{"compound": "Ta1 V8 W3", "space_group": "P3m1", "method": "DFT-r2SCAN", "D(EF) with spin-orbit interaction [per eV per atom]": 0.54, "cohesive energy per atom with spin-orbit coupling (SOC) [eV atom⁻¹]": 5.68}